Simulation summary

[LAK with a full core hole on r²SCAN geometries] amorphous form of Ga₂O₃, O atom (neighbours Ga at 1.83 Å (which has 4 O), Ga at 1.85 Å (5 O), Ga at 1.89 Å (5 O)), pristine structure from quench run 7, 1 eV line broadening, absolute energy scale set by the measured peak of ZnO (remark: such values missed their lab check; a learned potential made the glass): E_onset (O K-edge, σ = 0.25 Mb) = 533.02 eV, center of mass of the O K-edge XAS spectrum between 528 and 548 eV = 539.58 eV, O K-edge NEXAFS peak position (1st of 3) = 534.4 eV, O K-edge NEXAFS peak energy (2nd peak out of 3) = 536.3 eV, energy position of peak 3 of 3 in the O K-edge absorption spectrum = 547.3 eV
[RPBE ΔSCF on r²SCAN+rVV10 geometries] uncovered (110) face of molybdenum, N atom (bonded to 2 C and W, and to Mo of the surface) of intact adsorbed W(NtBu)2(NMe2)2, surface coverage 0.65 nm⁻² (remark: not checked against measurements; partly dissociated, with a bond stretched by over 18%; at best metastable, as a reacted form is lower): core-level N 1s binding-energy shift (relative to N bonded to 2 C and W in gaseous W(NtBu)2(NMe2)2, after adding the adsorbate-free surface's work function) = -0.63 eV